Calculated properties

We ran HSE06 on r2SCAN+rVV10 geometries on AlN (wurtzite), Ca content 8.33% and V content 4.17% of cation sites (σ = 0, Al$_{42}$Ca$_{4}$V$_{2}$N$_{48}$ SQS (one configuration), lowest path found for P reversal of 48 f.u., no constraint on the path) (remark: not checked against measurements) and found that its ferroelectric switching barrier is 64.1 meV per formula unit.

When Al$_{0.67}$Sc$_{0.33}$N (wurtzite), Mg content 2.08% and Hf content 2.08% of cation sites (zero stress, single Al$_{30}$Sc$_{16}$HfMgN$_{48}$ SQS, homogeneous polarization switching via the nonpolar h-BN-like phase) is calculated with r2SCAN meta-GGA (remark: not checked against measurements), the ferroelectric switching barrier is 78.0 meV per formula unit, the energy of the switched state relative to the initial state, with the dopant sites unchanged is 4.7 meV per formula unit and the P$_{s}$ = ΔP/2 along the c axis is 108.1 μC/cm².

We ran DFT-LDA on wurtzite AlN with La on 8.33% of the cation sites ((0001) film at -2% biaxial strain, one quasi-random Al44La4N48 cell, uniform polarization reversal through the layered hexagonal structure) (remark: not checked against measurements) and found that its ferroelectric switching barrier is 542.5 meV per formula unit, its energy of the switched state relative to the initial state, with the dopant sites unchanged is 0.6 meV per formula unit and its P$_{s}$ = ΔP/2 along the c axis is 138.4 μC/cm².

We ran HSE06 on r2SCAN+rVV10 geometries on polar orthorhombic (Pca21) Hf0.5Zr0.5O2 with Ga on 6.25% of the cation sites and compensating vacancies on 1.56% of the O sites ((001) film at -1% biaxial strain, one quasi-random Hf15Zr15Ga2O63 cell, lowest unconstrained path found for polarization reversal in 32 formula units) (remark: not checked against measurements) and found that its ferroelectric switching barrier is 28.2 meV per formula unit.

When polar orthorhombic (Pca21) HfO2 with Mg on 3.12% of the cation sites and compensating vacancies on 1.56% of the O sites ((001) film at +3% biaxial strain, one quasi-random Hf31MgO63 cell, uniform polarization reversal with oxygen crossing the cation planes, through Pbcm) is calculated with r2SCAN+rVV10 (remark: not checked against measurements), the ferroelectric switching barrier is 169.3 meV per formula unit, the energy of the switched state relative to the initial state, with the dopant sites unchanged is 0.0 meV per formula unit and the P$_{s}$ = ΔP/2 along the c axis is 72.8 μC/cm².

We ran DFT (PBEsol) on the polar Pca2₁ phase of ZrO$_{2}$ with 3.12 cat.% Ca and compensating vacancies on 1.56% of O sites ((001) thin film, in-plane biaxial strain -3%, one Zr$_{31}$CaO$_{63}$ quasirandom supercell, homogeneous ferroelectric switching along the polar/spacer layer-exchange path) (remark: not checked against measurements) and found that its ferroelectric switching barrier is 46.0 meV per formula unit, its energy of the switched state relative to the initial state, with the dopant sites unchanged is 26.0 meV per formula unit and its P$_{s}$ = ΔP/2 along the c axis is 58.2 μC/cm².

When Cd-substituted wurtzite ZnO (50% cation-site substitution) (σ = 0, Zn$_{24}$Cd$_{24}$O$_{48}$ SQS (one configuration), lowest path found for P reversal of 48 f.u., no constraint on the path) is calculated with r2SCAN+rVV10 (remark: not checked against measurements), the ferroelectric switching barrier is 51.0 meV per formula unit.

When wurtzite AlN with B on 16.7% of the cation sites (stress-free, one quasi-random Al40B8N48 cell, lowest unconstrained path found for polarization reversal in 48 formula units) is calculated with DFT-LDA (remark: not checked against measurements), the ferroelectric switching barrier is 82.9 meV per formula unit.

We ran r2SCAN meta-GGA on Dy-substituted wurtzite GaN (33.3% cation-site substitution) (σ = 0, Ga$_{32}$Dy$_{16}$N$_{48}$ SQS (one configuration), lowest path found for P reversal of 48 f.u., no constraint on the path) (remark: not checked against measurements) and found that its ferroelectric switching barrier is 51.7 meV per formula unit.

We ran DFT-LDA on Gd-substituted wurtzite AlN (41.7% cation-site substitution) (σ = 0, Al$_{28}$Gd$_{20}$N$_{48}$ SQS (one configuration), lowest path found for P reversal of 48 f.u., no constraint on the path) (remark: not checked against measurements) and found that its ferroelectric switching barrier is 35.5 meV per formula unit.

We ran DFT (PBEsol) on Mg-substituted wurtzite ZnO (66.7% cation-site substitution) (zero stress, single Mg$_{32}$Zn$_{16}$O$_{48}$ SQS, homogeneous polarization switching via the nonpolar h-BN-like phase) (remark: not checked against measurements) and found that its ferroelectric switching barrier is 19.3 meV per formula unit and its energy of the switched state relative to the initial state, with the dopant sites unchanged is -0.3 meV per formula unit.

We ran DFT-LDA on polar orthorhombic (Pca21) HfO2 with Lu on 12.5% of the cation sites and compensating vacancies on 3.12% of the O sites (stress-free, one quasi-random Hf28Lu4O62 cell, lowest unconstrained path found for polarization reversal in 32 formula units) (remark: not checked against measurements) and found that its ferroelectric switching barrier is 28.8 meV per formula unit.

We ran r2SCAN+rVV10 on FE o-phase HfO$_{2}$ (Pca2_1) containing clusters of adjacent substitutional Al atoms (12.5% of cations) and compensating O vacancies (3.12% of O sites) (unstressed, Hf$_{28}$Al$_{4}$O$_{62}$ simulation cell, polarization switching of 32 f.u. along the lowest unconstrained path identified) (remark: not checked against measurements) and found that its ferroelectric switching barrier is 47.2 meV per formula unit.

We ran DFT (PBEsol) on polar orthorhombic ZrO$_{2}$ (space group Pca2_1) with 6.25% of the cations replaced by Ga and 6.25% by Nb (fully relaxed, one Zr$_{28}$Ga$_{2}$Nb$_{2}$O$_{64}$ SQS, uniform shift-across (SA) switching path through Pbcm, O passing through the cation planes) (remark: not checked against measurements) and found that its ferroelectric switching barrier is 123.6 meV per formula unit, its energy of the switched state relative to the initial state, with the dopant sites unchanged is 3.9 meV per formula unit and its P$_{s}$ = ΔP/2 along the c axis is 72.1 μC/cm².

We ran r2SCAN+rVV10 on polar orthorhombic (Pca21) ZrO2 with Sr on 3.12% of the cation sites and compensating vacancies on 1.56% of the O sites ((111) film at +3% biaxial strain, one quasi-random Zr31SrO63 cell, lowest unconstrained path found for polarization reversal in 32 formula units) (remark: not checked against measurements) and found that its ferroelectric switching barrier is 11.6 meV per formula unit.

When polar orthorhombic (Pca21) Hf$_{0.5}$Zr$_{0.5}$O$_{2}$ with Ti on 6.25% of the cation sites ((111) thin film, in-plane biaxial strain +3%, one Hf$_{15}$Zr$_{15}$Ti$_{2}$O$_{64}$ quasirandom supercell, homogeneous ferroelectric switching along the polar/spacer layer-exchange path) is calculated with HSE06 on r2SCAN+rVV10 geometries (remark: not checked against measurements; may be too low, as this method's own top may lie elsewhere; another path to the same state is lower), the ferroelectric switching barrier is 0.3 meV per formula unit.

When the polar Pca2₁ phase of HfO$_{2}$ with 3.12 cat.% Sr and compensating vacancies on 1.56% of O sites ((111) film under -3% biaxial strain, one quasirandom Hf$_{31}$SrO$_{63}$ supercell, lowest of the unconstrained polarization-reversal paths found, 32 f.u. reversed) is calculated with DFT (PBEsol) (remark: not checked against measurements; the path passes a structure below both polar states), the ferroelectric switching barrier is 21.8 meV per formula unit.

When polar orthorhombic (Pca21) HfO$_{2}$ with Ce on 6.25% of the cation sites ((001) thin film, in-plane biaxial strain 0%, one Hf$_{30}$Ce$_{2}$O$_{64}$ quasirandom supercell, homogeneous ferroelectric switching along the polar/spacer layer-exchange path) is calculated with DFT (PBEsol) (remark: not checked against measurements), the ferroelectric switching barrier is 68.5 meV per formula unit, the energy of the switched state relative to the initial state, with the dopant sites unchanged is 0.0 meV per formula unit and the P$_{s}$ = ΔP/2 along the c axis is 51.7 μC/cm².

We ran DFT-LDA on La-substituted wurtzite GaN (8.33% cation-site substitution) ((0001) film under -2% biaxial strain, one quasirandom Ga$_{44}$La$_{4}$N$_{48}$ supercell, lowest of the unconstrained polarization-reversal paths found, 48 f.u. reversed) (remark: not checked against measurements) and found that its ferroelectric switching barrier is 94.0 meV per formula unit.

We ran DFT (PBEsol) on polar Pca2₁ orthorhombic HfO$_{2}$ (biaxial strain -1% in the (001) film plane, domain-wall-free polarization switching through the t-phase) (remark: not checked against measurements) and found that its ferroelectric switching barrier is 82.8 meV per formula unit and its P$_{s}$ = ΔP/2 along the c axis is 57.5 μC/cm².

We ran DFT (PBEsol) on the polar Pca2₁ phase of Hf$_{0.5}$Zr$_{0.5}$O$_{2}$ with 3.12 cat.% Be and compensating vacancies on 1.56% of O sites (fully relaxed at zero stress, one Zr$_{16}$Hf$_{15}$BeO$_{63}$ special quasirandom structure, uniform switching path that exchanges the polar and spacer layers) (remark: not checked against measurements; another path to the same state is lower) and found that its ferroelectric switching barrier is 103.6 meV per formula unit.

When vacancy-compensated ZrO$_{2}$:Sr (space group Pca21, 6.25 at.% Sr on a cation basis, 3.12% of O sites empty, dopants filling neighboring cation planes ⊥ c in turn) (stress-free Zr$_{30}$Sr$_{2}$O$_{62}$ supercell, uniform polarization switching with interchange of the polar and nonpolar layers) is calculated with HSE06 on r2SCAN+rVV10 geometries (remark: not checked against measurements), the ferroelectric switching barrier is 68.7 meV per formula unit.

When polar orthorhombic (Pca21) ZrO2 with Gd on 6.25% of the cation sites, Si on 3.12% of the cation sites and compensating vacancies on 1.56% of the O sites (stress-free, one quasi-random Zr29Gd2SiO63 cell, uniform polarization reversal with oxygen crossing the cation planes, through Pbcm) is calculated with DFT-LDA (remark: not checked against measurements), the ferroelectric switching barrier is 117.0 meV per formula unit, the energy of the switched state relative to the initial state, with the dopant sites unchanged is 11.5 meV per formula unit and the P$_{s}$ = ΔP/2 along the c axis is 72.1 μC/cm².

When polar orthorhombic (Pca21) ZrO2 with Ce on 12.5% of the cation sites, with the dopants filling adjacent cation planes in turn, normal to the polar phase's c axis (stress-free, Zr28Ce4O64 cell, uniform polarization reversal through the tetragonal structure) is calculated with DFT (PBEsol) (remark: not checked against measurements), the ferroelectric switching barrier is 14.5 meV per formula unit, the energy of the switched state relative to the initial state, with the dopant sites unchanged is 0.0 meV per formula unit and the P$_{s}$ = ΔP/2 along the c axis is 47.1 μC/cm².